Computed values

- rhombohedral CaCuZnAl in No. 160, neutral Al-site vacancy, 32-atom cell, from the pure elements: DFT (PBEsol) defect formation energy 1.78 eV
- La6YSe8 in I4/mmm, neutral Y-on-La antisite, 30-atom cell, from the pure elements: DFT (r2SCAN) defect formation energy 0.53 eV
- Cd4SSe2Te in Amm2, neutral Te-on-S antisite, 32-atom cell, from the pure elements: DFT (PBEsol) defect formation energy 0.43 eV
- orthorhombic WVS3Se in No. 44, neutral W-site vacancy, 24-atom cell, from the pure elements: DFT (LDA) (remark: doubtful: it includes the strain energy of another functional's geometry) defect formation energy 6.18 eV
- trigonal Nb3V8Al in No. 156, neutral Al on the Nb site (next to 1 Al, 3 Nb and 12 V), 36-atom cell, from the pure elements: PET-OMat-S (machine-learned potential) defect formation energy 0.37 eV
- InGa2Te3, neutral Ga-on-Te antisite (site 6 of 6) in a sheet, 36-atom cell, from the pure elements: DFT (r2SCAN) defect formation energy 3.08 eV
- hexagonal TiNiC in No. 189, neutral Ti on the Ni site, 27-atom cell, from the pure elements: DFT (PBEsol) defect formation energy 0.64 eV
- trigonal MgLaNi2Ga2 in No. 164, neutral Ga-site vacancy, 24-atom cell, from the pure elements: DFT (PBEsol) defect formation energy 2.28 eV
- cubic MgY2Ag in No. 225, neutral Ag-site vacancy, 32-atom cell, from the pure elements: PET-OMat-S (machine-learned potential) defect formation energy 1.87 eV
- tetragonal CoPtNi3Al5 in No. 99, neutral Al-site vacancy (site 5 of 5), 40-atom cell, from the pure elements: SevenNet-l3i5 (machine-learned potential) defect formation energy 2.06 eV
- tetragonal Ti2Pt9Zn in No. 123, neutral Pt-site vacancy (site 2 of 4), 24-atom cell, from the pure elements: AM05 (remark: doubtful: it includes the strain energy of another functional's geometry) defect formation energy 2.41 eV
- monoclinic HfTa4Nb2C7 in No. 12, neutral Ta-site vacancy (site 2 of 2), 28-atom cell, from the pure elements: DFT (r2SCAN) defect formation energy 4.45 eV